First-principles data

Calculations on Ti2H in Pn-3m, cubic with phonons alone in r²SCAN, at 300 K yield a mean free path of electrons at 300 K in r2SCAN of 2.9 nm. Calculations on Pb3(CN2)S2 in Cmc21, orthorhombic with r²SCAN+rVV10 yield a magnetic moment of 0.00 μB/atom.